| Formula | Space group | Case | Functional | Remark | Result |
|---|---|---|---|---|---|
| orthorhombic O₄VW (100) surface | Pmn2₁ | 4.2 Å thick | PBEsol | - | DOS within ~0.2 eV of E_F 0.427 states/eV per atom; spin polarisation in the vicinity of the Fermi level -42.57 %; maximum spin magnetic moment on a single atom 0.668 μB |
| tetragonal MnRu₄V₅ | P4/mmm | - | BEEF-vdW | - | DOS within ~0.2 eV of E_F 1.400 states/eV per atom |
| orthorhombic AlSe₂Y₃ (001) surface | Immm | 19.0 Å thick | r²SCAN+rVV10 | - | DOS within ~0.2 eV of E_F 0.234 states/eV per atom |
| Ta3Mo | Immm | (010) surface, 4.6 Å film | TASK | - | DOS within ~0.2 eV of E_F 1.222 states/eV per atom |
| tetragonal Ag₃Zr₂ (100) surface | P4/nmm | 3.5 Å thick | PBEsol | - | DOS within ~0.2 eV of E_F 0.981 states/eV per atom |
| tetragonal Fe₂Si₂Zr | I4/mmm | - | PBEsol | - | DOS within ~0.2 eV of E_F 0.762 states/eV per atom |
| tetragonal CuTaZn₂ (110) surface | P4/mmm | 7.9 Å thick | r2SCAN | - | DOS within ~0.2 eV of E_F 0.402 states/eV per atom |
| hexagonal In₂MgP₂ | P6₃/mmc | - | PBEsol | - | DOS within ~0.2 eV of E_F 0.061 states/eV per atom; G_VRH 32.92 GPa; polycrystalline Young's modulus (Hill) 83.86 GPa; elastic modulus C11 111.3 GPa; elastic modulus C12 37.48 GPa; elastic modulus C13 32.84 GPa |
| trigonal Ag₂CoCu₃ (101̄0) surface | P3̄m1 | 9.2 Å thick | PBEsol | - | DOS within ~0.2 eV of E_F 0.590 states/eV per atom; spin polarisation in the vicinity of the Fermi level -47.56 %; maximum spin magnetic moment on a single atom 1.677 μB |
| tetragonal Ca₂MgRh₂ | P4/mbm | - | TM | - | DOS within ~0.2 eV of E_F 0.376 states/eV per atom |
| CmAs | Fm-3m | (001) surface, 14.5 Å film | optB86b-vdW+SOC | - | DOS within ~0.2 eV of E_F 0.176 states/eV per atom; maximum spin magnetic moment on a single atom 6.460 μB; maximum absolute m_orb over all atomic sites 0.110 μB |
| BaAu2BiSb | P4/nmm | (100) surface, 9.9 Å film | SOGGA | - | DOS within ~0.2 eV of E_F 0.385 states/eV per atom |
| Ir7Rh3 | C2/m | - | optB86b-vdW | - | DOS within ~0.2 eV of E_F 1.041 states/eV per atom |
| tetragonal ordered Ba₀.₅Sr₀.₅ | I4₁/amd | - | r2SCAN | - | DOS within ~0.2 eV of E_F 1.091 states/eV per atom |
| SrAg5In | I-4m2 | (100) surface, 10.8 Å film | vdW-DF-C09 | doubtful | DOS within ~0.2 eV of E_F 0.349 states/eV per atom |
| Pt2Ag | P21/m | (100) surface, 8.1 Å film | LDA | - | DOS within ~0.2 eV of E_F 1.222 states/eV per atom |
| F₃InLi | - | slab cut parallel to the (001) plane, ≈13-Å-thick layer with the outermost In substituted by Al, indices in the ordered crystal's lattice basis | r2SCAN | - | DOS within ~0.2 eV of E_F 0.361 states/eV per atom |
| tetragonal CoPt₂ | I4/mmm | - | LDA+SOC | - | DOS within ~0.2 eV of E_F 1.081 states/eV per atom; maximum spin magnetic moment on a single atom 1.838 μB; maximum absolute m_orb over all atomic sites 0.060 μB |
| Hf2TaIr | P4/mmm | (110) surface, 6.9 Å film | PBEsol | doubtful | DOS within ~0.2 eV of E_F 1.299 states/eV per atom |
| tetragonal MgRh₂Ta | P4/mmm | - | PBEsol+SOC | - | DOS within ~0.2 eV of E_F 0.745 states/eV per atom; mean Fermi speed 3.744 10⁵ m/s; G_VRH 55.74 GPa; polycrystalline Young's modulus (Hill) 146.4 GPa; elastic modulus C11 186.7 GPa; elastic modulus C12 90.65 GPa |
| FeCo3Ge | Cmcm | (001) surface, 5.9 Å film | optB88-vdW | - | DOS within ~0.2 eV of E_F 1.065 states/eV per atom; spin polarisation in the vicinity of the Fermi level -52.51 %; maximum spin magnetic moment on a single atom 2.902 μB |
| monoclinic Au₃BiSn₂ (010) surface | P2₁/m | 8.4 Å thick | HSE06 | - | DOS within ~0.2 eV of E_F 0.337 states/eV per atom |
| Sc2PdCu | P4/mmm | (110) surface, 4.6 Å film | r2SCAN | - | DOS within ~0.2 eV of E_F 0.829 states/eV per atom |
| tetragonal Au₂InZn₂ | I4/mmm | - | BEEF-vdW | - | DOS within ~0.2 eV of E_F 0.333 states/eV per atom |